Simulation summary

* rhombohedral PdCoO$_2$(01$\bar{1}$2) on orthorhombic Rb$_2$Se$_3$(110): r2SCAN+rVV10 (remark: this method failed a lab check: work of separation) ideal work of separation 0.630 J m-2
* CaFI/HfS$_2$ vdW heterojunction: r2SCAN+rVV10 with HSE06 band edges band offset CBM(top layer) − CBM(bottom layer) 3.09 eV